Simulation summary

We ran r2SCAN+rVV10 on the reaction C2H2(g) → C2H2* (addition to dangling bonds; one C atom bonds to each site) at two neighbouring top atoms (bare C and bare C) on otherwise H-covered diamond(111) (0.88 nm² cell) (remark: its electronic state is in doubt) and found that its C-C distance at the transition state (a bond that the reaction forms, shorter of two) is 2.65 Å, its C-C distance at the transition state (a bond that the reaction forms, longer of two) is 2.70 Å and its minimum possible magnitude of the imaginary frequency at the saddle point is 186 cm^-1. We ran r2SCAN+rVV10 on the reaction C5H9O2* → C4H9* + CO2 at a full inhibitor layer of pivalic acid (bound by tBuCOOH → C5H9O2* + ½ H2; 3.8 per nm²) on clean ruthenium (0001) surface (surface cell area 1.57 nm²) (remark: other bonds change too) and found that its interatomic C–C distance at the TS for a bond that breaks is 1.99 Å, its shorter of the two scissile oxygen–ruthenium bond distances at the transition state is 2.08 Å, its oxygen–ruthenium distance in the transition state for the longer of the two such bonds broken in the reaction is 2.09 Å and its lower bound on the saddle-point imaginary frequency is 222 cm^-1.